First-principles data

formula & case & theory & remark & vibrational frequency of Cl in the fixed host (lowest of three modes) [cm⁻¹] & vibrational frequency of Cl in the fixed host (middle of three modes) [cm⁻¹] & vibrational frequency of Cl in the fixed host (highest of three modes) [cm⁻¹] \\
\hline
additional Cl atom in a-W$_{4}$N & in one cell, at the most stable site, with nearby atoms W 2.41, W 2.44, W 2.46, W 2.54, N 2.76, W 2.91, W 2.94 Å away & r²SCAN & a most stable site has a host atom moved to another place, and a lower one may have been missed; a learned potential made the glass & 228 & 296 & 335 \\